According to HSE06, a Si vacancy near the interface of HfO2 on Si(001) (3.1 Å into the Si from interface 1, the upper (001) face of Si against HfO2, at a site bonded to 4 Si) (remark: one site in one model; includes a wider rearrangement of the stack; this method missed its lab check) has a 0/-2 trap level above the silicon valence band edge of 1.08 eV, an energy from the 0/-2 defect level up to the conduction band minimum of silicon of 0.04 eV, a 0/-2 trap level above the valence band edge of amorphous HfO2 of 3.29 eV and a depth of the (0/-2) defect level below the conduction band edge of amorphous HfO2 of 2.26 eV.

According to optB88-vdW//rev-vdW-DF2, CH3NH2* dissociation to CH3* + NH2* on Al3Ti(110)-Al (remark: not checked against measurements) has a ΔE of reaction with adsorbates at infinite separation of -0.62 eV.

According to r2SCAN+rVV10//rev-vdW-DF2, the reaction ScCpCl* → ScCl* + (Cp)* on Al/Sc-terminated Al3Sc(111) (remark: the same calculation in rev-vdW-DF2 missed its lab check; DFT didn't follow the whole path) has a forward activation barrier from the adsorbed reactant of 1.92 eV.

According to r2SCAN, H trapped at a vacancy of Nb in NbC in Fm-3m (remark: not checked against measurements) has a log10 of the vacancy concentration per host atom required to trap 50% of the H at 100 °C of -25.9, a log10 of the vacancy concentration per host atom required to trap 50% of the H at 400 °C of -14.6 and a log10 of the vacancy concentration per host atom required to trap 50% of the H at 800 °C of -9.4.

At the rev-vdW-DF2 level, solid Zn3(C6H12NO)3(Me)3 (C6H12NO has SMILES CC([O-])=NC(C)(C)C) (molecular crystal, space group P-1, 2 formula units per primitive cell) shows a minimum intermolecular Zn–C distance of 3.85 angstrom.

At the r2SCAN+rVV10 level, a surface Ru atom (bonded to O and 9 Ru, and to S of the adsorbate; 1.1 Å below the adsorbate-free surface's top heavy atom; one of 3 alike) beside reacted COS (split into CO (on Ru) and S (on Ru)) on (0001) face of ruthenium with 25% of its hcp hollows filled by oxygen in a 2×2 superstructure (coverage 0.99 per nm²) (remark: other products may be lower) shows a Ru–O bond length of 2.04 angstrom, a length of the shortest ruthenium–ruthenium bond of 2.59 angstrom, a d_max(Ru–Ru) of 2.84 angstrom and a Ru–S bond length to the adsorbate of 2.31 angstrom.

According to ωB97M-V/C-PCM//B3LYP-D4, the oxidation of the Ge–H bond in the SiGe cluster model Ge(SiH3)3–H by HO2⁻ in water (3 further explicit waters, etchant at 1 mol/L, one-step oxidation) (remark: this method missed its lab check) has a reactant-complex free energy at 25 °C, referenced to the free reactants of 24.4 kJ mol⁻¹ and a G(product complex) − G(separated reactants) at 25 °C of -323.8 kJ mol⁻¹.

According to HSE06, hafnium diffusing interstitially in zinc-blende Si0.5Ge0.5 (an ordered alloy, path: the lowest for long-range travel, charge +1) (remark: a change of spin could lower the barrier; not checked against measurements) has a migration energy barrier of 2.22 eV, a volume of migration, defined as +∂E_m/∂p of 12.1 Å3, a strain derivative of the migration barrier for biaxial strain in the (001) plane (tensile positive) of -83 meV/%, a minimum strain derivative of the migration barrier over orientations, uniaxial stress along [110] (tensile strain positive) of -65 meV/% and a maximum strain derivative of the migration barrier over orientations, uniaxial stress along [110] (tensile strain positive) of -15 meV/%.

At the ωB97M-V//ωB97X-D3(BJ) level, the gas-phase dissociative electron attachment e⁻ + Ru(CO)4(PMe3) → Ru(CO)3(PMe3)⁻ + CO (remark: not checked against measurements) shows a reaction threshold energy from thermochemistry at 0 K of 0.32 eV.

At the RPBE//rev-vdW-DF2 level, the reaction O2* → 2 O* on Si-terminated hexagonal MoSi2(10-11) (remark: not checked against measurements) shows a ΔE of reaction with adsorbates at infinite separation of -3.90 eV.

According to rev-vdW-DF2//r2SCAN+rVV10, the etch reaction ScF3(s) + 2 NH3(g) → ScF3(NH3)2(g) of bulk solid phase of ScF3 in Pm-3m (remark: only r2SCAN+rVV10 has a lab check's verdict) has an energy change of the overall reaction per etched atom of 0.88 eV.

At the LDA on r2SCAN+rVV10 geometries level, a β-Ga2O3(-201) slab in vacuum (8 cation layers, bulk space group C2/m) (indexed on a 12.2 × 3.0 × 5.8 Å cell, bare) (remark: not checked against measurements) shows a specific surface energy (mean of both faces) of 1.1 J m-2, an energy relative to the bulk β (C2/m) phase of 188.0 meV per cation and an absolute difference in E_vac between the top and bottom surfaces of 0.00 eV.

According to RPBE//rev-vdW-DF2, the reaction HCOOH* + I* → HCOO* + HI* on Cu(111) (remark: not checked against measurements) has a ΔE of reaction with adsorbates at infinite separation of 1.28 eV.

At the PBEsol on r2SCAN+rVV10 geometries level, O in place of N at the 180° domain wall on (10-10) in wurtzite AlN (the zigzag inversion boundary IDB*, charge +1, one defect per 93 Å² of wall) (remark: not checked against measurements; uncorrected for its images' field, which can attract the wall) shows a defect–domain-wall binding energy (positive = attractive) of 0.131 eV and a magnitude of the defect energy difference between the two domains of 0.000 eV.

At the r2SCAN ΔSCF on r2SCAN+rVV10 geometries level, a C atom (bonded to H, O and 2 C; one of 4 alike) of intact adsorbed Hf(OiPr)4 on hydroxylated α-Al2O3(0001) surface with 15.3 bridging OH groups per nm² (coverage 0.73 per nm²) (remark: not checked against measurements) shows a core-level C 1s binding-energy shift (relative to C bonded to H, O and 2 C in gaseous Hf(OiPr)4) of -0.93 eV, an initial-state part of the C 1s shift (relative to C bonded to H, O and 2 C in gaseous Hf(OiPr)4) of -0.10 eV and a final-state (screening) part of the C 1s shift (relative to C bonded to H, O and 2 C in gaseous Hf(OiPr)4) of -0.83 eV.

According to r2SCAN, an extra Sn atom in amorphous Si3N4 (charge 0, mean over cells) (remark: a learned potential made the glass; the guest binds to a flaw of the glass in some cells) has a Bader atomic charge of Sn at the migration starting point of 1.19 e, an initial-state total magnetic moment for migration of 0 μ_B, a shortest interatomic distance to Sn in the initial state of migration of 2.24 angstrom and an initial-state strain energy of the glass matrix for migration of 3.92 eV.

At the r2SCAN level, an In atom (bonded to 5 O; to 6 O without the defect; 2.60 Å from the defect) at an O vacancy (charge +2; the missing O was bonded to 3 In and 1 Ga; nearest metals Ga at 2.2 Å, In at 2.2 Å, In at 2.3 Å, In at 2.6 Å and Ga at 3.4 Å) in amorphous form of InGaZnO4 (remark: such values missed their lab check, which had only other elements; a learned potential made the glass; the sign means little, as η is near 1) shows a ¹¹⁵In C_Q of 293 MHz and a η (EFG) of 0.90.

At the r2SCAN+rVV10 level, a full inhibitor layer of butylphosphonic acid (bound by BuPO3H2 + OH* → PC4H10O3* + H2O) on amorphous SiO2 with 4.1 OH/nm² (1.45 nm² cell, 3.4 molecules per nm²) (remark: one patch of a glass that a learned potential made; the reference surface relaxed to a lower form; the slab has a lower form) shows a mean O-Si bond length to the surface of 1.62 angstrom, a mean Bader charge of the largest adsorbed fragment of a molecule of -0.83 e and an inhibitor-induced change in the dipole moment of the cell, relative to the uninhibited surface, positive if its positive end points away from the surface of 0.11 e Å.

At the r2SCAN+rVV10 level, single Ca atom on freestanding pristine monolayer 1H-MoS2 (at the transition state for passing through) shows a d_⊥ from the sheet mid-plane of 0.00 angstrom, a Q_B(Ca) of 1.19 e, a Hirshfeld spin moment of Ca of 0.00 μ_B, a spin moment of the whole cell (N↑ − N↓) of 0 μ_B, a shortest Ca–Mo interatomic distance of 2.31 angstrom and a shortest Ca–S interatomic distance of 2.44 angstrom.

At the transition-state theory on optB88-vdW//r2SCAN+rVV10 level, the reaction [C5H7O2]* + Mo(PhEt)2 → [C5H7O2]Mo(PhEt)* + PhEt (Mo(PhEt)2 = bis(ethylbenzene)molybdenum) at a full inhibitor layer of acetylacetone (enol) (bound by Hacac → C5H7O2* + ½ H2; 3.4 per nm²), less one molecule per cell, on TiN(100) (clean surface) (1.78 nm² cell, gas at 10 Pa) (remark: not checked against measurements; from a constrained structure, not a true saddle; its electronic state is in doubt; with estimated vibrations) shows a lg(k/s⁻¹) for the reaction starting from the adsorbed state, 250 °C of -15.1.

At the rev-vdW-DF2 on r2SCAN+rVV10 geometries level, single Zr atom on freestanding pristine monolayer 1H-WS2 (remark: not checked against measurements; assumes that the spin changes freely) shows a cross-layer diffusion barrier starting at the landing site of 3.48 eV.

According to scalar-relativistic r2SCAN, an isolated pair of neutral Ba atoms (lowest electronic state found, relative to the separate atoms) (remark: not checked against measurements) has a two-body interaction energy at 1.4 Å separation of 92.75 eV, a two-body interaction energy at 1.5 Å separation of 67.24 eV, a two-body interaction energy at 1.6 Å separation of 48.23 eV, a two-body interaction energy at 1.8 Å separation of 24.87 eV, a two-body interaction energy at 2 Å separation of 12.62 eV and a two-body interaction energy at 2.2 Å separation of 6.079 eV.

According to rev-vdW-DF2, the CHC overlayer on C54 TiSi2(131) (mixed Si/Ti termination, a < b < c) (1.11 nm² cell) (remark: the surface itself rearranges; at best metastable in rev-vdW-DF2) has a Φ at 10.9 adsorbates per nm² of 3.91 eV and an average QTAIM (Bader) charge per adsorbate at 10.9 nm⁻² of -1.32 e.

According to RPBE on r2SCAN geometries, Co migration by the vacancy mechanism in Ta2N in P-31m (on Ta's site, paired with a vacancy of Ta) (remark: not checked against measurements) has an impurity–vacancy binding energy (positive if attractive) of 0.42 eV.